[PBEsol] Ti4FePd3 (space group P4/mmm): energy of formation = -0.53 eV/atom
[r²SCAN] CaLa2HfO6 (calcium lanthanum hafnium oxide) (space group P21/c), (010) surface, t_film = 9.0 Å: surface energy = 1.13 J/m2